Computed values

At the r2SCAN+rVV10 level, monoclinic SnSiO4 [C2, monoclinic] shows a density of 4.68 g/cm³, an energy above competing phases of 60 meV/atom and a cohesive energy of 5.72 eV/atom.
According to DFT-PBEsol, orthorhombic CrTi2N3 [Immm, orthorhombic] has a density of 5.84 g/cm³, an energy above competing phases of 63 meV/atom and a states at Fermi level of 0.36 per eV per atom.